DFT results

compound, space group, theory, alloy formation enthalpy from the Pm3̄m parent compounds KCl and KBr [meV per atom]
tetragonal ordered KBr₀.₅Cl₀.₅, P4/mmm, PET-OMat-S (machine-learned potential), 8.368